Simulation summary

Calculations on K5AuCl4(110) surface (No. 12) (12.6 Å slab) with DFT-LDA yield a calculated bandgap of 3.42 eV.

With DFT (PBEsol), we obtain for Zn2ZrSn3O10 (No. 8) a formation energy from the elements of -1.92 eV/atom.

Calculations on Sc2Zr3C4 (C2/m) with PET-OMat-S (machine-learned potential) yield a min. optical phonon freq. at Γ (imag. as negative) of 162.4 cm⁻¹.

Calculations on neutral interstitial Sb in In3Ga3P4Sb2 (No. 1) (36-atom simulation cell) with SG4 yield a density of states N(E) averaged over approximately EF ± 0.4 eV of 0.152 states/eV per atom.

With DFT (PBEsol), we obtain for substitutional Ge on the Al site (site 1 of 2) in InAl2P3 (No. 146) (substituted fraction x = 1/16) (remark: doubtful) a net μ_spin per cell of 0.243 μB and a maximum local spin moment of 0.029 μB.

Calculations on HfTiCu (No. 123) with hybrid DFT (HSE06) yield a density of states N(E) averaged over approximately EF ± 0.4 eV of 0.424 states/eV per atom.

Calculations on substitutional Zn on the Ga site (4-fold site) in Ga4AlN3P2 (No. 5) (substituted fraction x = 1/12) with r2SCAN+D3(BJ) yield a net μ_spin per cell of 1 μB and a maximum local spin moment of 0.240 μB.

Calculations on MgAu2ZnAl(11-20) surface (No. 156) (8.9 Å slab) with hybrid DFT (HSE06) (remark: doubtful: it includes the strain energy of another functional's geometry) yield a surface energy γ of 0.94 J/m².